At the r2SCAN+rVV10 level, VKRbSe2S [C2/m, no. 12] shows a principal EFG component Vzz at the S site of -1.97 ×10²¹ V/m², an electric field gradient asymmetry η at the sulfur nucleus of 0.39, a magnitude of CQ(S) of 3.31 MHz and a highest S NQR frequency of 1.69 MHz.

At the r²SCAN level, Ag4TeF10 [I4/m, no. 87] shows a principal EFG component Vzz at the Ag site of -10.5 ×10²¹ V/m², an electric field gradient asymmetry η at the silver nucleus of 0.41, a principal EFG component Vzz at the Te site of 0.66 ×10²¹ V/m² and an electric field gradient asymmetry η at the tellurium nucleus of 0.00.

At the r²SCAN level, Sn2AlY2 [P4/mbm, no. 127] shows a principal EFG component Vzz at the Y site of 3.77 ×10²¹ V/m², an electric field gradient asymmetry η at the yttrium nucleus of 0.75, a principal EFG component Vzz at the Al site of -0.93 ×10²¹ V/m², an electric field gradient asymmetry η at the aluminum nucleus of 0.00, a magnitude of CQ(Al) of 3.30 MHz and a highest Al NQR frequency of 0.990 MHz.

According to r²SCAN, CuBaN [P4_2/mmc, no. 131] has a principal EFG component Vzz at the Ba site of -24.3 ×10²¹ V/m², an electric field gradient asymmetry η at the barium nucleus of 0.00, a magnitude of CQ(Ba) of 138 MHz, a highest Ba NQR frequency of 69.2 MHz, a principal EFG component Vzz at the Cu site of -8.42 ×10²¹ V/m² and an electric field gradient asymmetry η at the copper nucleus of 0.31.

According to r²SCAN, Ga9ZrSc2 [P4/mmm, no. 123] has a principal EFG component Vzz at the Zr site of -0.89 ×10²¹ V/m², an electric field gradient asymmetry η at the zirconium nucleus of 0.00, a magnitude of CQ(Zr) of 3.80 MHz and a highest Zr NQR frequency of 1.14 MHz.

At the r²SCAN level, EuSeO4 [Cmcm, no. 63] shows a principal EFG component Vzz at the Eu site of -20.5 ×10²¹ V/m², an electric field gradient asymmetry η at the europium nucleus of 0.04, a magnitude of CQ(Eu) of 449 MHz, a highest Eu NQR frequency of 135 MHz, a principal EFG component Vzz at the Se site of -1.52 ×10²¹ V/m² and an electric field gradient asymmetry η at the selenium nucleus of 0.28.

At the r²SCAN level, Sn4Rh4Ba3 [I-43m, no. 217] shows a principal EFG component Vzz at the Sn site of -13.8 ×10²¹ V/m² and an electric field gradient asymmetry η at the tin nucleus of 0.00.

At the r2SCAN+rVV10 level, BiPbAgBr6 [P-31c, no. 163] shows a principal EFG component Vzz at the Ag site of -0.25 ×10²¹ V/m², an electric field gradient asymmetry η at the silver nucleus of 0.00, a principal EFG component Vzz at the Pb site of 2.31 ×10²¹ V/m², an electric field gradient asymmetry η at the lead nucleus of 0.00, a principal EFG component Vzz at the Bi site of 1.79 ×10²¹ V/m² and an electric field gradient asymmetry η at the bismuth nucleus of 0.00.

According to r²SCAN, AuCu2Pt [Pmmm, no. 47] has a principal EFG component Vzz at the Cu site of -0.85 ×10²¹ V/m², an electric field gradient asymmetry η at the copper nucleus of 0.62, a magnitude of CQ(Cu) of 4.53 MHz and a highest Cu NQR frequency of 2.40 MHz.

According to r²SCAN, Sc2YSe [Cmcm, no. 63] has a principal EFG component Vzz at the Se site of -5.14 ×10²¹ V/m² and an electric field gradient asymmetry η at the selenium nucleus of 0.46.

At the r²SCAN level, SrEuTiO4 [I4mm] shows a principal EFG component Vzz at the Sr site of -5.01 ×10²¹ V/m², an electric field gradient asymmetry η at the strontium nucleus of 0.00, a magnitude of CQ(Sr) of 37.0 MHz, a highest Sr NQR frequency of 6.16 MHz, a principal EFG component Vzz at the Eu site of -11.0 ×10²¹ V/m² and an electric field gradient asymmetry η at the europium nucleus of 0.00.

At the r²SCAN level, FeNiIr4Ga2 [P4/mmm] shows a principal EFG component Vzz at the Fe site of 0.19 ×10²¹ V/m², an electric field gradient asymmetry η at the iron nucleus of 0.00, a principal EFG component Vzz at the Ni site of -3.92 ×10²¹ V/m², an electric field gradient asymmetry η at the nickel nucleus of 0.00, a magnitude of CQ(Ni) of 15.3 MHz and a highest Ni NQR frequency of 7.67 MHz.